Computed values

According to PET-OMAD-S (machine-learned potential), Cd-site Ru in CdCN₂ in R3̄m (1-in-8 replacement) has a substitutional energy of 1.66 eV. According to SCAN+rVV10, a sheet of TlNbOBr4 in C2 (1 layer) has an EA of 5.47 eV. At the GGA-PBEsol level, MgNbOsGa(110) surface in F4̄3m (15.5 Å thick) shows a work function of 4.24 eV. At the HSEsol level, Ir₅Pt(100) surface in Cmmm (3.8 Å thick) (remark: doubtful: it includes the strain energy of another functional's geometry) shows a surface formation energy of 3.31 J/m2.